Computed values

| Crystal | Symmetry | Case | Method | Formation energy [eV] |
|---|---|---|---|---|
| Cs5AgSe3 | P31m | neutral Ag-on-Cs antisite (3-fold site), 27-atom cell, from the pure elements | PET-OMat-S (machine-learned potential) | 1.72 |
| TiAl4 | #71 | neutral aluminum on the titanium site (Al_Ti), 35-atom supercell, Al-rich conditions | PBE | -0.22 |